Relaxed structures from a DFT study of these cases:
- MoCl5 adsorbed on a full inhibitor layer of butanethiol (bound by BuSH → C4H9S* + H*; 3.6 per nm²) on bare CoSi2(111), ending in a Si-Co-Si trilayer
- the reaction MoCl5 → MoCl4* + Cl* at a full inhibitor layer of butanethiol (bound by BuSH → C4H9S* + H*; 3.6 per nm²) on bare CoSi2(111), ending in a Si-Co-Si trilayer
- the reaction [C4H9S]* + MoCl5 → Cl* + [C4H9S]MoCl4 at a full inhibitor layer of butanethiol (bound by BuSH → C4H9S* + H*; 3.6 per nm²) on bare CoSi2(111), ending in a Si-Co-Si trilayer
- MoCl5 adsorbed on a full inhibitor layer of butanethiol (bound by BuSH → C4H9S* + H*; 3.6 per nm²), less one molecule per cell, on bare CoSi2(111), ending in a Si-Co-Si trilayer

They can include metastable forms and reference structures, such as a clean host or a free molecule. Learned potentials proposed many of the starting structures, and made any amorphous part.

A slab (C16Cl5Co27H40MoS4Si54, net moment 1.9 μB), relaxed in r2SCAN+rVV10 with the first 27 atoms held:
147
Lattice="11.2586 0 0 -5.6293 9.7502 0 0 0 30" pbc="T T F"
Si 0 0 6
Si 3.753 0 6
Si 7.506 0 6
Si -1.876 3.25 6
Si 1.876 3.25 6
Si 5.629 3.25 6
Si -3.753 6.5 6
Si 0 6.5 6
Si 3.753 6.5 6
Co 0 2.167 6.766
Co 3.753 2.167 6.766
Co 7.506 2.167 6.766
Co -1.876 5.417 6.766
Co 1.876 5.417 6.766
Co 5.629 5.417 6.766
Co -3.753 8.667 6.766
Co 0 8.667 6.766
Co 3.753 8.667 6.766
Si 1.876 1.083 7.532
Si 5.629 1.083 7.532
Si 9.382 1.083 7.532
Si 0 4.333 7.532
Si 3.753 4.333 7.532
Si 7.506 4.333 7.532
Si -1.876 7.583 7.532
Si 1.876 7.583 7.532
Si 5.629 7.583 7.532
Si 0.002 2.149 9.022
Si 3.762 2.163 9.028
Si 7.494 2.173 9.03
Si -1.881 5.432 9.038
Si 1.89 5.428 9.027
Si 5.624 5.424 9.028
Si -3.768 8.664 9.027
Si -0.003 8.67 9.04
Si 3.759 8.668 9.02
Co 9.367 1.076 9.841
Co 0.01 4.331 9.807
Co 1.89 1.069 9.854
Co 5.635 1.08 9.883
Co 3.755 4.336 9.859
Co 7.504 4.35 9.86
Co -1.899 7.597 9.88
Co 1.899 7.593 9.86
Co 5.622 7.58 9.884
Si 11.254 0.006 10.624
Si 1.88 3.238 10.601
Si -1.873 3.251 10.584
Si 5.635 3.253 10.629
Si 0.002 6.507 10.574
Si 3.763 0.005 10.676
Si 3.751 6.493 10.661
Si 7.497 6.511 10.672
Si 1.877 9.746 10.665
Si 0.027 4.332 12.034
Si 1.879 1.055 12.099
Si 5.649 1.081 12.147
Si 9.351 1.109 12.08
Si 3.725 4.332 12.112
Si 7.555 4.369 12.117
Si 1.91 7.601 12.128
Si 5.596 7.602 12.149
Si -1.914 7.597 12.158
Co -1.84 3.266 12.93
Co 0.002 6.494 12.867
Co 11.234 0.039 12.981
Co 1.873 3.223 12.995
Co 5.66 3.266 13.008
Co 3.786 0.06 13.102
Co 3.735 6.438 13.088
Co 7.457 6.529 13.082
Co 1.898 9.734 13.072
Si 5.627 5.39 13.436
Si -0.018 2.181 13.45
Si 3.777 2.23 13.484
Si 7.535 2.244 13.538
Si -1.803 5.391 13.547
Si 1.809 5.393 13.472
Si 0.015 8.601 13.463
Si -3.82 8.701 13.586
Si 3.786 8.667 13.564
H -0.082 0.744 14.401
H -1.257 2.983 14.366
H 1.182 2.975 14.385
H 5.041 2.958 14.426
S 7.861 0.855 15.186
S -2.969 6.174 15.2
S 3.917 7.271 15.249
S -2.534 9.313 15.249
H 1.578 7.787 15.437
H 1.727 1.531 15.563
H 7.7 3.904 15.835
H 1.845 5.261 15.83
H 5.639 1.403 15.954
C 2.305 7.345 16.124
C 2.176 0.806 16.234
H 6.421 5.085 16.197
C 7.494 4.891 16.252
C 6.452 0.804 16.368
H -0.293 6.366 16.414
H 0.494 9.513 16.418
H -5.199 9.326 16.49
H -0.993 1.842 16.574
C 1.823 6.01 16.642
H 2.939 1.309 16.833
H 0.416 2.89 16.815
H 2.494 8.04 16.944
C 1.156 0.11 17.118
Cl 4.35 3.613 17.075
C 0.409 6.087 17.21
C -0.287 2.221 17.321
H 2.517 5.651 17.4
H 0.136 5.079 17.531
H 7.277 2.358 17.587
C 6.919 1.331 17.714
C 7.984 5.052 17.685
H -3.965 9.111 17.728
H 8.871 0.402 17.795
H -2.229 4.735 17.765
H -2.729 7.133 17.759
C 0.433 1.09 18.043
H -0.852 2.828 18.031
H 6.812 6.822 17.983
H 0.277 8.088 18.075
C -3.446 6.461 18.244
H 6.029 1.39 18.348
H 7.396 4.358 18.296
C 7.983 0.507 18.429
C 0.273 7.043 18.391
H -0.283 0.516 18.637
H 1.976 9.248 18.611
H 1.152 1.507 18.751
H -0.667 6.88 18.918
H 1.086 6.899 19.107
Cl 4.301 6.128 19.182
Mo 3.977 3.764 19.336
Cl 3.726 1.384 19.426
H 8.755 2.147 19.629
C 8.366 1.134 19.763
C -3.273 6.512 19.755
Cl 1.847 4.048 20.018
H -2.334 6.046 20.066
H -3.27 7.541 20.118
H 9.127 0.545 20.276
H 7.171 5.983 20.251
H 7.495 1.202 20.417
Cl 5.666 3.619 20.818

A slab (C16Cl5Co27H40MoS4Si54, net moment 2.3 μB), relaxed in r2SCAN+rVV10 with the first 27 atoms held:
147
Lattice="11.2586 0 0 -5.6293 9.7502 0 0 0 30" pbc="T T F"
Si 0 0 6
Si 3.753 0 6
Si 7.506 0 6
Si -1.876 3.25 6
Si 1.876 3.25 6
Si 5.629 3.25 6
Si -3.753 6.5 6
Si 0 6.5 6
Si 3.753 6.5 6
Co 0 2.167 6.766
Co 3.753 2.167 6.766
Co 7.506 2.167 6.766
Co -1.876 5.417 6.766
Co 1.876 5.417 6.766
Co 5.629 5.417 6.766
Co -3.753 8.667 6.766
Co 0 8.667 6.766
Co 3.753 8.667 6.766
Si 1.876 1.083 7.532
Si 5.629 1.083 7.532
Si 9.382 1.083 7.532
Si 0 4.333 7.532
Si 3.753 4.333 7.532
Si 7.506 4.333 7.532
Si -1.876 7.583 7.532
Si 1.876 7.583 7.532
Si 5.629 7.583 7.532
Si 0.006 2.157 9.023
Si 3.764 2.161 9.033
Si 7.496 2.17 9.031
Si -1.874 5.446 9.034
Si 1.882 5.429 9.028
Si 5.625 5.418 9.032
Si -3.763 8.664 9.026
Si -0.004 8.663 9.037
Si 3.759 8.667 9.025
Co 9.371 1.078 9.84
Co 0.002 4.34 9.813
Co 7.516 4.349 9.845
Co 1.896 1.071 9.85
Co 5.633 1.07 9.873
Co 3.747 4.331 9.852
Co -1.897 7.608 9.901
Co 1.895 7.594 9.863
Co 5.624 7.574 9.877
Si 0.007 0.005 10.61
Si 1.874 3.242 10.604
Si -1.869 3.255 10.593
Si 5.632 3.254 10.606
Si 0.002 6.507 10.602
Si 3.762 0.023 10.698
Si -3.756 6.503 10.668
Si 3.749 6.482 10.655
Si 1.876 9.749 10.663
Si 0.009 4.345 12.047
Si 1.907 1.087 12.105
Si 5.636 1.091 12.137
Si 9.369 1.111 12.072
Si 3.725 4.291 12.125
Si 7.58 4.365 12.097
Si 1.902 7.597 12.13
Si 5.606 7.59 12.133
Si -1.918 7.606 12.177
Co 0.004 0.032 12.948
Co 5.676 3.257 12.931
Co -0.009 6.512 12.911
Co 1.839 3.236 12.952
Co -1.85 3.261 12.962
Co 3.735 6.44 13.056
Co 7.458 6.496 13.084
Co 1.901 9.748 13.077
Co 3.787 0.139 13.15
Si 5.612 5.37 13.394
Si -0.013 2.176 13.46
Si 7.533 2.228 13.52
Si 1.805 5.4 13.482
Si 0.006 8.621 13.466
Si -3.79 8.678 13.539
Si 3.797 8.68 13.504
Si -1.806 5.399 13.584
Si 3.765 2.35 13.735
H -0.102 0.712 14.373
H 1.211 2.885 14.382
H 6.163 2.945 14.357
H -1.254 2.953 14.389
S 7.826 0.838 15.214
S 4.043 7.308 15.176
S -2.534 9.218 15.236
S -3.047 6.09 15.257
H 5.461 1.016 15.542
H 7.745 3.739 15.558
H 1.687 7.597 15.597
H 1.253 0.963 15.799
Cl 3.776 2.944 15.823
C 6.267 0.637 16.164
C 7.582 4.626 16.167
C 2.559 7.418 16.229
H 6.505 4.771 16.303
H 0.503 9.307 16.255
C 1.919 0.317 16.369
H 1.934 5.378 16.499
H 6.499 8.183 16.46
H 2.743 8.3 16.849
H 2.522 0.943 17.021
C 2.416 6.171 17.082
C -4.447 8.981 17.142
H 10.47 0.084 17.153
H -1.879 4.367 17.317
H 6.314 2.391 17.403
H 3.406 5.799 17.353
C 6.272 1.305 17.523
C 8.307 4.498 17.497
H -0.34 6.053 17.536
H 0.089 7.759 17.518
Cl 0.641 3.202 17.82
H -3.75 8.526 17.853
C 5.581 9.487 17.886
H 5.287 1.103 17.965
H 7.966 3.566 17.96
H 8.344 1.103 18.093
H -2.719 6.556 18.068
C 0.171 6.837 18.1
H 4.762 7.496 18.198
C 1.621 6.46 18.349
H 0.21 0.603 18.498
C 7.356 0.823 18.478
C -3.184 5.65 18.467
H 6.999 5.857 18.529
H 1.71 9.478 18.514
C 4.993 8.398 18.772
H 2.134 7.233 18.93
H 1.633 5.577 19.01
H -0.365 6.993 19.037
Cl 4.418 4.213 19.291
H 4.077 8.734 19.264
Mo 2.321 3.297 19.383
H 5.701 8.111 19.554
Cl 2.86 1.125 19.766
H -1.583 5.047 19.803
C 7.164 1.377 19.883
H 7.141 2.468 19.874
C -2.634 5.346 19.853
H 6.215 1.04 20.306
H 8.075 4.526 20.32
H -2.707 6.212 20.513
H 7.967 1.064 20.552
Cl 1.28 3.923 21.277

A slab (C16Cl5Co27H40MoS4Si54, net moment 2.9 μB), relaxed in r2SCAN+rVV10 with the first 27 atoms held:
147
Lattice="11.2586 0 0 -5.6293 9.7502 0 0 0 30" pbc="T T F"
Si 0 0 6
Si 3.753 0 6
Si 7.506 0 6
Si -1.876 3.25 6
Si 1.876 3.25 6
Si 5.629 3.25 6
Si -3.753 6.5 6
Si 0 6.5 6
Si 3.753 6.5 6
Co 0 2.167 6.766
Co 3.753 2.167 6.766
Co 7.506 2.167 6.766
Co -1.876 5.417 6.766
Co 1.876 5.417 6.766
Co 5.629 5.417 6.766
Co -3.753 8.667 6.766
Co 0 8.667 6.766
Co 3.753 8.667 6.766
Si 1.876 1.083 7.532
Si 5.629 1.083 7.532
Si 9.382 1.083 7.532
Si 0 4.333 7.532
Si 3.753 4.333 7.532
Si 7.506 4.333 7.532
Si -1.876 7.583 7.532
Si 1.876 7.583 7.532
Si 5.629 7.583 7.532
Si 0.005 2.133 9.015
Si 3.771 2.172 9.021
Si 7.496 2.172 9.038
Si -1.895 5.422 9.035
Si 1.88 5.416 9.024
Si 5.631 5.413 9.03
Si -3.751 8.663 9.032
Si -0.004 8.687 9.042
Si 3.775 8.662 9.033
Co 1.914 1.078 9.84
Co 9.373 1.073 9.827
Co -0.018 4.3 9.817
Co 3.74 4.35 9.832
Co 5.63 1.079 9.893
Co 7.511 4.352 9.878
Co -1.885 7.597 9.924
Co 1.893 7.602 9.857
Co 5.648 7.559 9.877
Si 0.018 6.481 10.428
Si 0.01 0 10.574
Si 7.506 0.014 10.649
Si 1.879 3.245 10.586
Si 9.355 3.225 10.621
Si 5.624 3.263 10.588
Si 3.754 6.509 10.642
Si 3.771 0.013 10.694
Si 7.509 6.492 10.699
Si -0.022 4.275 12.042
Si 1.902 1.087 12.072
Si 9.371 1.06 12.07
Si 3.711 4.371 12.069
Si 1.904 7.626 12.136
Si 5.65 7.551 12.143
Si 5.652 1.102 12.181
Si 7.531 4.316 12.163
Si -1.938 7.636 12.213
Co -0.027 6.481 12.662
Co 0.044 0.035 12.869
Co 5.586 3.322 12.885
Co 7.532 0.031 13.003
Co 9.346 3.177 13.007
Co 1.842 3.263 12.985
Co 3.721 6.524 13.028
Co 3.75 0.066 13.147
Co -3.755 6.521 13.141
Si 1.805 5.443 13.332
Si 3.753 2.258 13.421
Si -1.795 5.352 13.44
Si -0.027 2.161 13.453
Si 5.618 5.393 13.545
Si 0.012 8.635 13.476
Si 3.84 8.678 13.482
Si -3.848 8.692 13.566
Si 7.368 2.204 13.699
H 0.114 0.706 14.304
H 4.917 3.13 14.297
H -1.286 2.816 14.417
H 1.15 2.961 14.374
S 4.538 6.314 15.221
S 3.205 9.727 15.21
S -2.727 6.144 15.251
S -2.707 9.447 15.304
H 7.207 4.21 15.524
H 2.037 1.888 15.588
Cl 0.299 8.064 15.554
Cl 6.625 1.926 15.717
H 2.348 5.549 15.843
H 3.781 3.394 15.947
C 7.753 4.822 16.233
C 2.119 1.044 16.264
C 3.316 5.458 16.339
H 0.006 1.321 16.52
H 9.03 3.129 16.6
H 2.482 7.866 16.593
H -5.11 9.405 16.703
C 3.568 4.045 16.796
H 7.037 5.392 16.827
C 3.101 8.74 16.757
C 0.794 0.685 16.943
Mo -1.723 7.821 16.947
H 4.134 8.423 16.925
H 2.905 1.26 16.991
C 8.713 4.04 17.12
H 2.604 3.717 17.201
H 3.304 6.127 17.2
H -1.65 4.633 17.301
H 5.615 4.084 17.429
H 7.172 0.067 17.782
C 4.639 3.88 17.865
C 2.592 9.554 17.927
H 8.783 0.741 18.008
H 4.665 2.823 18.152
Cl -0.285 6.388 18.191
Cl -3.689 7.415 18.184
Cl -1.095 9.665 18.286
H 7.342 2.909 18.362
H 0.664 3.039 18.401
C 0.815 0.858 18.464
C 8.092 3.698 18.479
H -0.185 0.604 18.832
H 2.277 2.419 18.812
H 1.496 0.125 18.899
C 1.205 2.252 18.936
H 7.569 4.583 18.852
H 4.608 5.807 18.894
C 4.43 4.748 19.1
H 2.185 7.794 19.088
H 9.688 2.395 19.174
C 2.739 8.732 19.208
H 3.794 8.464 19.351
C 9.14 3.281 19.5
H 3.415 4.647 19.493
H -1.395 4.083 19.656
H 5.124 4.461 19.891
H 0.989 2.374 19.998
H 1.162 9.724 20.304
C 2.218 9.475 20.43
H 8.676 3.049 20.46
H 8.399 0.653 20.588
H 2.316 8.867 21.33

A slab (C12ClCo27H31S3Si54), relaxed in r2SCAN+rVV10 with the first 27 atoms held:
128
Lattice="11.2586 0 0 -5.6293 9.7502 0 0 0 30" pbc="T T F"
Si 0 0 6
Si 3.753 0 6
Si 7.506 0 6
Si -1.876 3.25 6
Si 1.876 3.25 6
Si 5.629 3.25 6
Si -3.753 6.5 6
Si 0 6.5 6
Si 3.753 6.5 6
Co 0 2.167 6.766
Co 3.753 2.167 6.766
Co 7.506 2.167 6.766
Co -1.876 5.417 6.766
Co 1.876 5.417 6.766
Co 5.629 5.417 6.766
Co -3.753 8.667 6.766
Co 0 8.667 6.766
Co 3.753 8.667 6.766
Si 1.876 1.083 7.532
Si 5.629 1.083 7.532
Si 9.382 1.083 7.532
Si 0 4.333 7.532
Si 3.753 4.333 7.532
Si 7.506 4.333 7.532
Si -1.876 7.583 7.532
Si 1.876 7.583 7.532
Si 5.629 7.583 7.532
Si -0.016 2.152 9.018
Si 3.766 2.166 9.029
Si 7.513 2.169 9.034
Si -1.874 5.407 9.034
Si 1.88 5.431 9.036
Si 5.632 5.412 9.041
Si -3.761 8.666 9.032
Si 0.009 8.667 9.035
Si 3.769 8.665 9.03
Co 1.872 1.091 9.819
Co -0.001 4.317 9.832
Co -1.884 7.574 9.833
Co 5.652 1.078 9.853
Co 9.371 1.072 9.869
Co 3.748 4.338 9.856
Co 7.519 4.337 9.877
Co 1.9 7.606 9.872
Co 5.632 7.569 9.883
Si 3.76 0.004 10.595
Si 1.88 3.247 10.617
Si 5.637 3.25 10.619
Si 9.382 3.24 10.643
Si 0.005 6.499 10.563
Si -5.627 9.748 10.626
Si 7.505 0.012 10.694
Si -3.745 6.492 10.664
Si 3.755 6.494 10.675
Si 1.875 1.088 12.052
Si 5.668 1.091 12.134
Si 9.358 1.081 12.129
Si 0.023 4.32 12.073
Si 3.726 4.32 12.119
Si -1.88 7.574 12.094
Si 1.908 7.613 12.146
Si 7.564 4.312 12.172
Si 5.668 7.555 12.154
Co 0.018 6.507 12.849
Co 3.75 0.017 12.898
Co 5.618 3.274 12.932
Co 0.015 0.008 12.98
Co -1.836 3.231 13.015
Co 1.872 3.23 13.023
Co -3.738 6.525 13.05
Co 7.496 0.049 13.121
Co 3.733 6.486 13.055
Si 3.767 2.131 13.494
Si 0.012 2.154 13.502
Si 1.813 5.42 13.451
Si 5.667 5.384 13.524
Si 3.804 8.638 13.5
Si -3.716 8.733 13.474
Si -0.062 8.66 13.48
Si -1.796 5.404 13.559
Si 7.462 2.262 13.718
H 0.011 0.706 14.408
H 1.264 2.839 14.437
H -1.234 2.866 14.439
H 5.013 2.916 14.352
S 4.516 6.19 15.222
S -2.749 6.579 15.161
S 2.814 9.457 15.22
H 3.545 3.995 15.444
H 1.614 7.391 15.584
Cl 7.242 2.485 15.856
C 3.647 4.842 16.122
H 7.028 4.943 16.133
H 0.075 9.324 16.104
C 1.916 8.226 16.223
H 2.639 5.224 16.312
C 7.734 5.662 16.536
H -1.989 4.199 16.814
C 0.714 8.884 16.88
H -0.312 7.022 17.049
H 2.637 7.868 16.963
H 7.182 6.426 17.091
H 5.375 4.132 17.16
H -2.035 8.796 17.33
C 4.359 4.444 17.404
C -2.477 4.984 17.401
H 1.039 9.719 17.509
H -1.703 5.701 17.684
C -0.106 7.888 17.687
H 3.853 3.547 17.785
H 4.723 6.463 18.065
C -1.414 8.494 18.177
H 7.375 3.689 18.393
H 2.23 5.958 18.381
C 4.362 5.519 18.489
H 0.482 7.523 18.537
C 8.176 4.383 18.665
H -1.986 7.787 18.782
H -1.229 9.381 18.788
H -1.592 2.836 18.928
C 2.992 5.72 19.127
H 5.084 5.239 19.262
H 7.713 5.181 19.257
C -2.035 3.656 19.498
H 2.669 4.812 19.642
H -1.227 4.334 19.787
H 3.003 6.533 19.854
H 8.794 3.238 20.409

A molecule (C4Cl4H9MoS, net moment 1 μB), relaxed in r2SCAN+rVV10:
19
C4Cl4H9MoS
C 0.036 0.045 2.599
C -1.064 -0.679 1.833
C -1.019 -0.444 0.322
C 0.226 -1.048 -0.314
S 0.237 -0.849 -2.126
H 1.03 -0.324 2.337
H 0.017 1.116 2.387
H -0.086 -0.088 3.674
H -2.039 -0.341 2.194
H -1.019 -1.754 2.036
H -1.905 -0.878 -0.148
H -1.038 0.629 0.116
H 0.246 -2.133 -0.177
H 1.145 -0.625 0.084
Mo 0.935 1.155 -2.836
Cl 0.408 0.411 -4.963
Cl 1.473 1.877 -0.693
Cl 3.12 1.229 -3.386
Cl -0.703 2.7 -2.939

A slab (C12Cl5Co27H30MoS3Si54, net moment 2.8 μB), relaxed in r2SCAN+rVV10 with the first 27 atoms held:
132
Lattice="11.2586 0 0 -5.6293 9.7502 0 0 0 27.5" pbc="T T F"
Si 0 0 6
Si 3.753 0 6
Si 7.506 0 6
Si -1.876 3.25 6
Si 1.876 3.25 6
Si 5.629 3.25 6
Si -3.753 6.5 6
Si 0 6.5 6
Si 3.753 6.5 6
Co 0 2.167 6.766
Co 3.753 2.167 6.766
Co 7.506 2.167 6.766
Co -1.876 5.417 6.766
Co 1.876 5.417 6.766
Co 5.629 5.417 6.766
Co -3.753 8.667 6.766
Co 0 8.667 6.766
Co 3.753 8.667 6.766
Si 1.876 1.083 7.532
Si 5.629 1.083 7.532
Si 9.382 1.083 7.532
Si 0 4.333 7.532
Si 3.753 4.333 7.532
Si 7.506 4.333 7.532
Si -1.876 7.583 7.532
Si 1.876 7.583 7.532
Si 5.629 7.583 7.532
Si 7.486 2.135 9.031
Si 0.011 2.152 9.03
Si 3.764 2.177 9.035
Si -1.843 5.425 9.039
Si 5.597 5.421 9.033
Si 1.876 5.456 9.03
Si -3.746 8.678 9.038
Si 0.011 8.665 9.046
Si 3.725 8.676 9.03
Co 9.35 1.071 9.832
Co 0.029 4.337 9.802
Co 7.504 4.314 9.786
Co 1.916 1.073 9.852
Co 5.629 1.063 9.879
Co 3.734 4.365 9.854
Co -1.868 7.59 9.915
Co 1.877 7.604 9.915
Co 5.604 7.591 9.858
Si 7.492 6.475 10.43
Si -1.862 3.258 10.547
Si -0.003 0.027 10.581
Si 1.885 3.25 10.614
Si 5.617 3.254 10.558
Si 3.779 0 10.709
Si 0.018 6.491 10.679
Si 3.725 6.508 10.689
Si 1.867 9.746 10.718
Si 0.04 4.334 12.036
Si 7.556 4.393 12.047
Si 1.929 1.085 12.101
Si 9.322 1.145 12.073
Si 3.702 4.382 12.141
Si 5.541 7.659 12.113
Si 5.642 1.092 12.163
Si -1.786 7.607 12.232
Si 1.874 7.595 12.236
Co -3.768 6.589 12.668
Co 5.645 3.304 12.828
Co -0.028 0.114 12.88
Co -1.861 3.316 12.857
Co 1.866 3.228 12.962
Co 0.032 6.396 13.023
Co 7.496 0.032 13.141
Co 3.751 6.508 13.09
Co 3.83 0.023 13.15
Si -0.04 2.226 13.446
Si 5.701 5.424 13.356
Si -3.849 8.695 13.438
Si 3.811 2.253 13.478
Si 7.506 2.328 13.495
Si -1.931 5.455 13.568
Si 3.792 8.741 13.552
Si 1.89 5.352 13.732
Si 0.056 8.559 13.717
H -0.075 0.786 14.338
H -1.367 2.971 14.279
H 1.21 2.923 14.352
S 4.492 7.502 15.192
S -2.722 9.197 15.203
S 7.683 1.118 15.271
H 5.292 1.243 15.553
Cl -2.614 5.726 15.701
H 2.204 1.708 15.77
Mo -0.154 5.594 15.905
Cl 0.172 8.086 15.894
H 6.105 3.587 15.986
Cl 2.257 5.105 15.974
H 1.006 0.49 16.233
C 2.072 0.726 16.225
C 6.132 1.45 16.22
Cl -0.433 3.276 16.435
H 2.545 8.09 16.51
C 3.584 7.871 16.744
H 10.001 0.127 16.762
C 6.061 2.852 16.797
H 6.134 0.7 17.013
H 5.055 2.948 17.234
H 3.62 6.958 17.335
H 8.101 3.184 17.408
C 4.269 9.033 17.45
C 2.673 0.67 17.621
H 3.756 0.826 17.56
H 6.741 5.313 17.779
H 5.28 8.733 17.752
C 7.104 3.176 17.858
H -3.095 9.42 18.045
H 2.157 2.711 18.079
Cl -0.193 6.017 18.241
H 8.117 0.085 18.339
C 2.061 1.723 18.541
C 6.822 4.517 18.524
H 0.984 1.547 18.63
H 7.111 2.384 18.616
C 3.47 9.484 18.674
H 9.602 0.605 19.103
H 5.88 4.487 19.079
H 7.618 4.794 19.216
H 2.671 7.581 19.376
C 3.294 8.403 19.733
H 3.783 1.935 19.841
C 2.713 1.72 19.916
H 4.261 7.99 20.034
H 2.606 0.748 20.403
H 2.266 2.474 20.565
H 2.813 8.807 20.625

A slab (C12Cl5Co27H30MoS3Si54, net moment 2.8 μB), relaxed in r2SCAN+rVV10 with the first 27 atoms held:
132
Lattice="11.2586 0 0 -5.6293 9.7502 0 0 0 27.5" pbc="T T F"
Si 0 0 6
Si 3.753 0 6
Si 7.506 0 6
Si -1.876 3.25 6
Si 1.876 3.25 6
Si 5.629 3.25 6
Si -3.753 6.5 6
Si 0 6.5 6
Si 3.753 6.5 6
Co 0 2.167 6.766
Co 3.753 2.167 6.766
Co 7.506 2.167 6.766
Co -1.876 5.417 6.766
Co 1.876 5.417 6.766
Co 5.629 5.417 6.766
Co -3.753 8.667 6.766
Co 0 8.667 6.766
Co 3.753 8.667 6.766
Si 1.876 1.083 7.532
Si 5.629 1.083 7.532
Si 9.382 1.083 7.532
Si 0 4.333 7.532
Si 3.753 4.333 7.532
Si 7.506 4.333 7.532
Si -1.876 7.583 7.532
Si 1.876 7.583 7.532
Si 5.629 7.583 7.532
Si 7.486 2.136 9.031
Si 0.012 2.153 9.03
Si 3.766 2.178 9.035
Si -1.844 5.425 9.039
Si 5.598 5.42 9.032
Si 1.878 5.455 9.031
Si -3.746 8.678 9.038
Si 0.011 8.666 9.048
Si 3.726 8.676 9.03
Co 9.351 1.071 9.831
Co 0.03 4.337 9.802
Co 7.504 4.313 9.785
Co 1.918 1.073 9.853
Co 5.63 1.063 9.88
Co 3.736 4.364 9.854
Co -1.869 7.589 9.918
Co 1.877 7.603 9.915
Co 5.604 7.592 9.857
Si 7.489 6.473 10.429
Si -1.862 3.258 10.547
Si -0.002 0.027 10.581
Si 1.886 3.251 10.613
Si 5.619 3.254 10.566
Si 3.781 0 10.712
Si 0.018 6.491 10.68
Si 3.727 6.508 10.69
Si 1.868 9.746 10.718
Si 0.041 4.335 12.035
Si 7.555 4.393 12.045
Si 1.932 1.085 12.102
Si 9.323 1.145 12.073
Si 3.707 4.382 12.14
Si 5.543 7.659 12.112
Si 5.644 1.093 12.164
Si -1.783 7.608 12.236
Si 1.875 7.594 12.237
Co -3.766 6.592 12.666
Co 5.648 3.305 12.838
Co -0.026 0.115 12.88
Co -1.86 3.316 12.856
Co 1.869 3.229 12.96
Co 0.032 6.395 13.026
Co 7.497 0.03 13.141
Co 3.754 6.509 13.09
Co 3.833 0.023 13.153
Si -0.038 2.226 13.444
Si 5.705 5.425 13.364
Si -3.849 8.697 13.442
Si 3.814 2.254 13.483
Si 7.51 2.329 13.501
Si -1.931 5.453 13.567
Si 3.795 8.741 13.551
Si 1.893 5.353 13.731
Si 0.058 8.558 13.72
H -0.072 0.788 14.338
H 1.215 2.927 14.349
H -1.369 2.972 14.278
S 4.493 7.506 15.196
S -2.722 9.197 15.208
S 7.7 1.105 15.267
H 5.313 1.273 15.562
H 2.243 1.723 15.747
Cl -2.613 5.713 15.703
Mo -0.155 5.593 15.897
Cl 0.17 8.083 15.897
Cl 2.257 5.12 15.97
H 6.18 3.587 16.06
C 2.104 0.753 16.224
C 6.16 1.441 16.231
H 1.035 0.536 16.254
Cl -0.411 3.27 16.422
H 2.55 8.113 16.509
C 3.585 7.881 16.748
H 9.985 0.148 16.807
C 6.13 2.827 16.849
H 6.149 0.67 17.003
H 5.136 2.933 17.308
H 3.604 6.969 17.343
H 8.189 3.087 17.425
H 3.825 0.739 17.516
C 4.28 9.027 17.466
C 2.734 0.718 17.608
H 5.302 8.733 17.734
H 2.513 2.831 17.941
C 7.202 3.083 17.899
H 6.918 5.232 17.93
H -3.138 9.521 18.102
Cl -0.221 6.009 18.231
H 2.491 9.715 18.43
C 2.28 1.897 18.464
H 1.192 1.884 18.564
H 7.207 2.257 18.62
C 6.976 4.398 18.633
C 3.504 9.418 18.723
H 9.92 1.685 18.854
H 6.04 4.374 19.198
H 7.79 4.611 19.327
H 3.388 8.541 19.369
C 9.808 0.8 19.484
H 10.803 0.502 19.823
C 2.937 1.887 19.836
H 4.027 1.929 19.751
H 2.687 0.977 20.387
H 9.23 1.085 20.365
H 2.615 2.74 20.434
